With PET-OMat-S (machine-learned potential), we obtain for Cr$_{2}$FeGa (F-43m) a lowest optical-branch frequency at the BZ center (negative for an imaginary mode) of 125.0 cm⁻¹.

Calculations on Ni$_{5}$AgCu$_{4}$Al$_{2}$ (Cm) with r2SCAN yield an electronic DOS in a window of about ±0.4 eV centered on the Fermi energy of 0.489 states/eV per atom.

Calculations on Co$_{2}$AlGa$_{2}$ (P-3m1) with r2SCAN yield a bulk modulus of 155 GPa.

Calculations on fcc Ar (Fm-3m) (+0.8% biaxial strain in the (111) plane) with GLLB-SC (remark: doubtful) yield a hole conductivity effective mass (directional harmonic mean) of 3.606 m0.

Calculations on NbMo$_{3}$Co$_{3}$ (P-6m2) with HSE06 yield a calculated band-gap energy of 0.00 eV.

Calculations on CoAu4Cu5 (P3m1) with r2SCAN yield an electronic DOS in a window of about ±0.2 eV centered on the Fermi energy of 0.406 states/eV per atom, a spin polarisation near the Fermi level of -29.80 % and a highest spin moment of any atom of 2.040 μB.

Calculations on UGa (Cmmm) (initial space group Cmcm) with PBEsol+SOC (remark: doubtful) yield a total magnetic moment per atom of 0.19 Bohr magnetons per atom.

Calculations on Mg4Pt2GaSn (P-6m2) with MACE-MPA-0 (machine-learned potential) yield a bulk modulus of 83 GPa.

With r2SCAN+SOC, we obtain for Ti5Ga (Cmmm) an electronic DOS in a window of about ±0.2 eV centered on the Fermi energy of 1.187 states/eV per atom.

With PBEsol, we obtain for Ti$_{3}$Ni$_{4}$ (I4/mmm) a formation energy per atom of -0.36 eV atom⁻¹.

Calculations on V$_{4}$CrMn (P4/mmm) with HSE06 (remark: doubtful: it includes the strain energy of another functional's geometry) yield a formation energy per atom of 0.25 eV atom⁻¹.

In the lab, FePd3 (Pm-3m) shows a saturation moment per atom of 0.975 μB (Cu3Au type (L1_2)). Calculations on L12 FePd$_{3}$ with PBEsol yield a total magnetic moment per atom of 1.08 Bohr magnetons per atom.